DFT results

Crystal	Case	Method	Remark	Result
SiO₂ (amorphous, surface OH: 4.1 nm⁻²)	band of the symmetric C-H stretch of CH3 bonded to Si (2 modes per cell) at the reacting site after the step O-H* + SiMe3(OEt) → O-SiMe2(OEt)* + CH4, 1.5 nm² cell	r²SCAN+rVV10	one small patch, and a learned potential made the glass; the product may have lower forms	mean length of the stretching bonds 1.093 Å; Cartesian force constant between the bond's two atoms (along the bond) 30.3 eV/Å²
pristine Mo(110)	band of the C-O stretch of O bonded to C and two Mo (the lower in wavenumber of 2 such; one mode per cell) at the reacting site after the step CoCp(CO)2 → Co(C5H5)(CO)* + CO*, 1.1 nm² cell	r²SCAN+rVV10	the product may have lower forms	mean length of the stretching bonds 1.339 Å; Cartesian force constant between the bond's two atoms (along the bond) 26.7 eV/Å²
otherwise hydrogen-terminated Si(110) surface	band of the Si-H stretch of SiH bonded to Ge and two Si (one mode per cell) beside the reacting site before the step B2H6(g) → BH3* + BH3(g) (at two bonded surface atoms (bare Ge and bare Ge)), 1.3 nm² cell	PBEsol	-	mean length of the stretching bonds 1.513 Å
hydroxyl-terminated monoclinic HfO₂(1̄11) with 2.3 terminal and 2.3 bridged OH per nm²	band of the S-O stretch of O bonded to S (one mode per cell) at the reacting site after the step OH* + MeSO3H → O3SMe* + H2O, 1.3 nm² cell	rev-vdW-DF2	the product may have lower forms	mean length of the stretching bonds 1.459 Å
pristine Ir(111)	band of the C-C stretch of CH bonded to two C and Ir (mixed with the bend of CH bonded to two C and Ir; the higher in wavenumber of 2 such; one mode per cell) at the reacting site before the step C5H5* + H* → CpH (earlier: CpH dissociates at a bond to H), 1.0 nm² cell	r²SCAN+rVV10	-	mean length of the stretching bonds 1.456 Å; Cartesian force constant between the bond's two atoms (along the bond) 24.0 eV/Å²; share of the named motion in the band 55 %
pristine Ru(0001)	band of the C-C stretch of CH bonded to two C and Ru (mixed with the bend of CH bonded to two C and Ru; the 2nd highest in wavenumber of 4 such; one mode per cell) at the reacting site after the step C5H5* → C5H4* + H* (earlier: Cp is adsorbed alone), 1.0 nm² cell	PBEsol	the product may have lower forms	mean length of the stretching bonds 1.483 Å
4H-SiC(0001) passivated with one OH group per surface silicon	band of the O-H stretch of hydrogen-bonded OH bonded to Si (the 2nd highest in wavenumber of 3 such; one mode per cell) at the reacting site after the step O-H* + HfCl4 → O-HfCl3* + HCl, 1.0 nm² cell	r²SCAN+rVV10	an idealized termination; the product may have lower forms	mean length of the stretching bonds 0.975 Å; Cartesian force constant between the bond's two atoms (along the bond) 42.6 eV/Å²; hydrogen-bond length from H to Cl 2.18 Å
InGaZnO₄ (amorphous, surface OH: 6.9 nm⁻²)	band of the Ga-O stretch of O bonded to Ga and Ti (mixed with the Ti-O stretch of OH bonded to Ga and Ti; Ti-Cl stretch of Cl bonded to Ti; one mode per cell) at the reacting site after the step O-H* + TiCl4 → O-TiCl3* + HCl, 1.2 nm² cell	rev-vdW-DF2	one small patch, and a learned potential made the glass; the product may have lower forms	mean length of the stretching bonds 1.895 Å
β-Si₃N₄(0001) functionalized with NH₂ at 6.0/nm² and NH at 6.0/nm²	band of the Si-N stretch of NH2 bonded to Si (mixed with the motion of the slab's own bonds; the higher in wavenumber of 2 such; 2 modes per cell) at the reacting site after the step Ru(chd)(CO)3 → Ru(chd)(CO)2* + CO (chd = 1,3-cyclohexadiene), 1.5 nm² cell	r²SCAN+rVV10	the product may have lower forms	mean length of the stretching bonds 1.712 Å; Cartesian force constant between the bond's two atoms (along the bond) 21.9 eV/Å²; share of the named motion in the band 69 %
bare AlN(101̄0) surface	band of the antisymmetric Al-N stretch of N bonded to three Al and Hf (the 3rd highest in wavenumber of 3 such; one mode per cell) at the reacting site after the step Hf(NMe2)4 → Hf(NMe2)3* + NMe2*, 0.9 nm² cell	HSE06-D3(BJ)	the product may have lower forms	mean length of the stretching bonds 1.912 Å
GaAs(110) passivated with one OH group on every outermost Ga and one H atom on every outermost As	band of the Si-O stretch of O bonded to Ga and Si (mixed with the Ga-O stretch of O bonded to Ga and Si; one mode per cell) at the reacting site after the step O-H* + SiMe3(NMe2) → O-SiMe3* + HNMe2, 1.4 nm² cell	PBEsol	the product may have lower forms	mean length of the stretching bonds 1.654 Å
pristine Cu(100)	band of the antisymmetric C-H stretch of CH3 bonded to N (2 modes per cell) at the reacting site after the step SiMe3(NMe2) → SiMe3* + NMe2*, 1.0 nm² cell	rev-vdW-DF2	the product may have lower forms	mean length of the stretching bonds 1.109 Å